First-principles data

* clean Mo(110) compared with amorphous SiO2 with an OH density of 4.1 nm⁻², initial uptake of MoCl5 after the inhibitor bis(dimethylamino)dimethylsilane (100 Pa; a layer with a one-molecule gap in each cell wherever it stays), precursor at 10 Pa: transition-state theory on r2SCAN+rVV10 (no better than guessing on published processes) (remark: this method missed its lab check on sticking probabilities; first steps on ideal surfaces, not a film's selectivity; one patch of a glass that a learned potential made; the slab has a lower form; this approach missed its lab check on selectivity; uptake on Mo(110) is rough) log10 of the uptake rate ratio of Mo(110) to SiO2 at 250 °C 4.9